Simulation summary

r2SCAN+rVV10 predicts that a shorted metal-ferroelectric-metal structure of Pca2_1 Hf0.5Zr0.5O2(001) with Ti-terminated TiN(111) as top and bottom electrodes (8 cation planes thick, ordered alloy, rock-salt TiN strained to fit the film, abrupt single-domain model, polarization counted from cubic fluorite, with Sc in place of all the outermost cations and 1/2 O removed for each outermost cation at its top interface, polarized away from the top interface, planes counted from the interface that the polarization points away from) (remark: not checked against measurements; the film became distorted at an interface) has an out-of-plane polar cation–anion displacement in cation layer 2 of 0.27 Å, an out-of-plane polar cation–anion displacement in cation layer 3 of 0.21 Å, an out-of-plane polar cation–anion displacement in cation layer 4 of 0.21 Å, an out-of-plane polar cation–anion displacement in cation layer 5 of 0.21 Å, an out-of-plane polar cation–anion displacement in cation layer 6 of 0.21 Å and an out-of-plane polar cation–anion displacement in cation layer 7 of 0.14 Å.